DFT results

| formula | case | theory | remark | result |
|---|---|---|---|---|
| hydroxylated monoclinic HfO2(-111), with 2.3 terminal OH and 2.3 bridging OH per nm² | band of the O-H stretch of weakly hydrogen-bonded OH bonded to Hf (the higher in wavenumber of 2 such; one mode per cell) at the reacting site after the step O-H* + HfI4 → O-HfI3* + HI, 1.3 nm² cell | rev-vdW-DF2 | not checked against measurements; the product may have lower forms | IR intensity per cell with the field normal to the surface 17 km/mol |
| β-phase Si$_{3}$N$_{4}$ (0001) surface with areal densities of 6.0 NH$_{2}$/nm² and 6.0 NH/nm² | band of the wag of NH2 bonded to two Si (one mode per cell) at the reacting site after the step N-MoF5* + N2H4 → N-MoF4(NHNH2)* + HF (earlier: MoF6 binds at N-H and loses F as HF; one surface proton had also moved), computational cell 1.5 nm² in area | GGA-PBEsol | not checked against measurements; the product may have lower forms; rough, from few k-points | infrared band strength per cell, summed over the two in-plane axes 260 km/mol |
| clean Si(001)-2×1 | band of the Si-H stretch of SiH bonded to three Si (one mode per cell) at the reacting site after the step SiH4(g) → SiH3* + H* (at the two atoms of one dimer (bare Si and bare Si)), 2.4 nm² cell | rev-vdW-DF2 | not checked against measurements; the product may have lower forms | IR intensity per cell with the field normal to the surface 9.7 km/mol |
| amorphous SiO2 with 4.1 OH per nm² | band of the symmetric C-H stretch of CH3 bonded to C (one mode per cell) at the reacting site after the step O-H* + Si(nPr)(OMe)3 → O-Si(nPr)(OMe)2* + MeOH, 1.5 nm² cell | GGA-PBEsol | not checked against measurements; one small patch, and a learned potential made the glass; the product may have lower forms | IR intensity per cell with the field normal to the surface 12 km/mol |
| AlN(10$\bar{1}$0) slab with a single H adsorbed on every top-layer N and a single NH$_{2}$ on every top-layer Al | band of the bend of NH bonded to three Al (the higher in wavenumber of 2 such; 2 modes per cell) at the reacting site before the step N-H* + SiMe3(NMe2) → N-SiMe3* + HNMe2, computational cell 0.9 nm² in area | rev-vdW-DF2 | not checked against measurements | IR intensity per cell with the field normal to the surface 0.0 km/mol |
| Ge(100)-(2×1), with one OH and one H on each dimer, and every OH on the same side of the row | band of the Mo-Cl stretch of Cl bonded to Mo (mixed with the skeletal bend at Mo bonded to Cl and three O; one mode per cell) at the reacting site after the step O-H* + MoO2Cl2 → O-MoO2Cl* + HCl, 1.3 nm² cell | rev-vdW-DF2 | not checked against measurements; the product may have lower forms | IR intensity per cell with the field normal to the surface 25 km/mol |